First-principles data

| crystal | symmetry | case | theory | remark | result |
|---|---|---|---|---|---|
| MgO | No. 225 | boron on the magnesium site complexed with an oxygen monovacancy, charge +2, spin 1/2, about Cs symmetry, nucleus: O with 6 Mg at 2.06 to 2.17 Å, 3.67 Å from the atom with the most spin, mean of 2 alike | HSE06 | - | N_p↑ − N_p↓ in the atom's PAW sphere 0.013 electrons |
| gaseous NbMe4 | - | name: tetramethylniobium | binary-encounter-Bethe (BEB) theory on G0W0 levels//ωB97X-D3(BJ) | not checked against measurements | Maxwellian-averaged ionization rate coefficient at an electron temperature of 2 eV 1e-15 m³/s; Maxwellian-averaged ionization rate coefficient at an electron temperature of 3 eV 6.4e-15 m³/s; Maxwellian-averaged ionization rate coefficient at an electron temperature of 5 eV 3.4e-14 m³/s; Maxwellian-averaged ionization rate coefficient at an electron temperature of 10 eV 1.6e-13 m³/s |
| freestanding Al2O3 thin film with (-201) surfaces and 6 cation layers derived from the bulk θ structure (C2/m) | - | orientation referred to a 11.8 Å × 2.9 Å × 5.6 Å cell, 2×1 periodic cell, after adsorption of 2 H2O per 41 Å² on each face | r2SCAN on r2SCAN+rVV10 geometries | the same calculation in r2SCAN+rVV10 missed its lab check | surface energy σ (mean of both faces, relative to the crystal and free H2O at 0 K) -0.09 J/m²; mean H2O uptake energy per molecule, relative to the adsorbate-free film (negative if downhill) -1.936 eV |
| polar Pca2₁ phase of ZrO2 with 6.25 cat.% Ba and 12.5 cat.% Nb | - | zero external stress, single Zr26Nb4Ba2O64 SQS cell, concerted ferroelectric switching by O migration across the cation layers via Pbcm | r2SCAN+rVV10 | - | mean anion travel with respect to the cation sublattice 0.662 Å; average dynamical charge per anion along the switching path -2.05 e |
| N_O + F near the interface of amorphous Al2O3 on amorphous InGaZnO4 | - | a-InGaZnO4 side of interface 1, d = 2.5 Å | r2SCAN | one site in one model; a nearby site is lower; a lower state of another sort isn't counted; includes a wider rearrangement of the stack; not checked against measurements | detachment energy of fluorine as a free atom, with the charge state staying at +2 3.65 eV |
| amorphous oxide with a metal composition of In:Ga:Zn = 3:2:1 | - | O atom (bonded to 3 In; 3.72 Å from the defect) at interstitial H (charge -1; as H on metal; nearest metals In at 1.8 Å, Ga at 2.5 Å, Zn at 2.7 Å, In at 3.0 Å and Ga at 3.1 Å) | HSE06 on r2SCAN geometries | such values missed their lab check; a learned potential made the glass; usually not the lowest form at this charge | C_Q(¹⁷O) 3.39 MHz |
| surface reaction CHOH* → CH* + OH* on C54 TiSi2(131) (Si/Ti termination, a < b < c setting) | - | - | RPBE//rev-vdW-DF2 | not checked against measurements | energy change of the surface reaction, each species adsorbed on its own -1.72 eV |
| Si0.5Ge0.5(100), with OH on each dimer's Si and H on its Ge, on alternate sides of the row | - | etch step (*GeH)(*Si)2Si(OH) + HF(g) → (*GeH)(*Si)SiF(OH) + *SiH (HF breaking the Si-Si back bond), at a site where one Si atom starts bonded to O at 1.66, Si at 2.35, Si at 2.37, Ge at 2.47 Å, 1.22 nm² cell | ωB97M-V//r2SCAN+rVV10 with a CCSD(T) cluster correction | r2SCAN+rVV10 missed its lab check on barriers; one random arrangement of the alloy | intrinsic activation energy (relative to the adsorbed reactant) 2.00 eV; saddle-point energy relative to the separated reactants 1.37 eV; reverse barrier 2.35 eV |
| the reaction Ru(cyclo[CH2CHCHCHCHCH])* → Ru* + cyclo[CH2CHCHCHCHCH]* on Ru(0001) precovered with 3.9 CO per nm² | - | 1.02 nm² cell | harmonic transition-state theory on r2SCAN+rVV10//rev-vdW-DF2 | the same calculation in rev-vdW-DF2 missed its lab check on clean surfaces' barriers; DFT didn't follow the whole path | log10 k_fwd (s⁻¹) at 200 °C 3.6; log10 k_fwd (s⁻¹) at 300 °C 5.0; log10 k_fwd (s⁻¹) at 400 °C 6.0; log10 of the reverse rate constant in s⁻¹ at 300 °C, per site at unit coverages 1.2 |
| MoSi2 | No. 139 | rhodium interstitial | r2SCAN | - | QTAIM atomic charge q(Rh) -2.70 e; magnetic moment on the Rh atom 0 Bohr magnetons; relaxation volume ΔV_rel 25.6 Å^3; shortest rhodium-silicon distance 2.14 Å; shortest rhodium-molybdenum distance 2.66 Å |
| amorphous In-Zn-O with In:Zn = 1:1 | - | In atom (bonded to 5 O; 3.05 Å from the defect) at an O vacancy (charge 0; the missing O was bonded to 3 In and 1 Zn; nearest metals Zn at 1.6 Å, In at 2.0 Å, In at 2.0 Å, In at 2.9 Å and In at 3.1 Å) | r2SCAN | not checked against measurements; a learned potential made the glass; with the core hole its sign may differ | initial-state contribution to the In 1s binding energy shift from the average over In atoms in the defect-free film -0.11 eV; In 1s binding energy shift without final-state effects, relative to the same atom in the absence of the defect 0.03 eV |
| protonolysis reaction HfF4(g) + CH3CH2OH(g) → Hf(CH3CH2O)F3(g) + HF(g) | - | - | PBE0-D3(BJ)//ωB97X-D3(BJ) | the same calculation in ωB97M-V missed its lab check on transition metals' reaction enthalpies | heat of reaction ΔH at 298 K 26.7 kJ mol⁻¹ |
| gaseous YCl3(OH2) | - | name: aquatrichloroyttrium | G0W0@ωB97X-D3(BJ)//ωB97X-D3(BJ) | not checked against measurements | BE of occupied level 1 (levels counted from the highest, degeneracies grouped) 11.3 eV; BE of occupied level 2 (levels counted from the highest, degeneracies grouped) 11.6 eV; BE of occupied level 3 (levels counted from the highest, degeneracies grouped) 12.1 eV; BE of occupied level 4 (levels counted from the highest, degeneracies grouped) 12.5 eV; BE of occupied level 5 (levels counted from the highest, degeneracies grouped) 15.7 eV; BE of occupied level 6 (levels counted from the highest, degeneracies grouped) 18.1 eV |
| Si-I | - | substitutional gallium atom complexed with a substitutional selenium atom, net magnetization 0 μB (q = +1), 1 μB (q = 0) | r2SCAN | depends on the cell's size; such values missed their lab check | emission FWHM at 0 K for electron capture in charge state +1 0.06 eV; luminescence band width at 0 K for capture of a hole by the defect with charge 0 0.07 eV |
| Pca2₁ ZrO2 with 6.25% Sn on the cation sites | - | 0% biaxially strained (111) film, disorder represented by a single Zr30Sn2O64 SQS, concerted polarization flip via Pbcm as the oxygens pass between cations from one side of their plane to the other | LDA | not checked against measurements | polarisation switching barrier 136.0 meV per formula unit; energy offset of the reversed-polarization state from the starting state, without dopant migration 0.2 meV per formula unit; P_s along c (ΔP/2) 67.6 μC cm⁻² |
| oxygen vacancy with 2 incorporated fluorine atoms near the interface of amorphous ZrO2 on amorphous Al2O3 | - | a-Al2O3 side of interface 1, d = 0.1 Å | r2SCAN | one site in one model; a metastable level in HSE06; the glass itself may hold the carrier; includes a wider rearrangement of the stack; its depth differs with its charge; the same calculation in HSE06 missed its lab check | E_t − E_v (+1/0), a-ZrO2 0.17 eV |
| cyclo[CH2CH2CH2CH2CH] on the Al-terminated D0₂₃-ZrAl3 (110) facet | - | - | RPBE//rev-vdW-DF2 | the same calculation in rev-vdW-DF2 missed its lab check | formation energy (reference species: CH4(g), H2(g)) 4.89 eV |
| 4H-SiC | - | magnesium on the silicon site complexed with a silicon-on-carbon antisite, C k site and Si k site, total magnetization 2 μB at defect charge +2 and 1 μB at +1, relaxed to a metastable local minimum at charge +1 | DD-r2SCAN + one-dimensional multiphonon theory with HSE06 coupling | one charge is never the lowest (negative U); it has rearranged away from the named sites; from an extrapolated curve; other routes probably dominate; such values missed their lab check badly, and real capture can be far faster | direct multiphonon electron capture cross-section at 300 K, charge state +2 4.5e-20 cm² |
| oxidative addition Ru(CH2CHCH2)2(g) + NH3(g) → RuH(CH2CHCH2)2(NH2)(g) | - | - | CCSD(T)//ωB97X-D3(BJ) | the same calculation in ωB97M-V missed its lab check on activation energies; its basis overbinds saddles with such heavy atoms, so the barrier is probably too low | 298 K activation enthalpy for the singlet channel measured from the separated-reactant asymptote -2.9 kJ mol⁻¹ |
| amorphous La2O3 | - | reaction La-O + CH3OH → La-OCH3 + H-O of one molecule with one La-O bond, at one 2.41 Å bond picked as typical, with the attacked La bonded to 6 O, and the leaving O to 4 La at angles of 95°, 98° and 110° to the bond | rev-vdW-DF2 on r2SCAN+rVV10 geometries | the same calculation in r2SCAN+rVV10 missed its lab check on reaction energies; a learned potential made the glass; other bonds change too; the search is unsure in glasses with a metal; the molecule falls apart with no barrier; the attacked bond doesn't fully break; the search may have missed a lower form | Δ_rE relative to the infinitely separated molecule and glass, negative if exoergic 0.81 eV |
| clean Ir(111) | - | ordered monolayer of the alkyne C10H18 (R-C≡CH → RCC* + ½ H2, R = octyl), packing density 5.24 molecules/nm², 1 per supercell | optB88-vdW on rev-vdW-DF2 geometries | not checked against measurements; noisy by about 0.05 eV | bare-surface work function Φ_0 5.77 eV |
| diamond-cubic Ge | - | substitutional aluminum atom complexed with a substitutional sulfur atom, net magnetization 1 μB (q = 0), 0 μB (q = -1) | DD-r2SCAN | it has rearranged away from the named sites | transition level ε(0/−) measured from the VBM 0.60 eV; transition level ε(0/−) measured down from the CBM 0.10 eV |
| reaction Mo((CH3)3CN)2Cl2* → Mo((CH3)3CN)2Cl* + Cl* on Mo(110) precovered with 11.4 O per nm² | - | lateral cell area: 1.75 nm² | r2SCAN+rVV10//rev-vdW-DF2 | the same calculation in rev-vdW-DF2 missed its lab check on clean surfaces' barriers; the layer rearranges into a higher form than its reference, and a lower one may exist; it may split as it lands; the layer has a lower arrangement that the search missed; the barrier may be too high, as the path starts above the reactants' lowest state | forward activation barrier from the adsorbed reactant 1.02 eV |
| GaN(000-1) surface with hydrogen adatoms | - | neutral Sc atom on Ga's site, 75% H coverage of the top-layer atoms, lateral cell area 1.05 nm² | r2SCAN+rVV10 | - | mean Sc–host bond distance with Sc in the 2nd atomic layer 2.07 Å; average bond length between Sc and its host neighbors in the fourth atomic layer 2.07 Å; d_avg of the Sc–host bonds with Sc in atomic layer 6 2.06 Å |